{"formula": "cubic cobalt (Co)", "sg": "Fm-3m, cubic", "case": "Si impurity on the (111) surface, unreconstructed vicinal (332) surface, close-packed B-type steps (triangular microfacet), terrace width 11.3 Å, Si adatom in an fcc hollow site on the terrace, one per 7.3 Å of step length", "xc": "GGA-PBEsol", "local magnetic moment on Si [μB]": 0.1}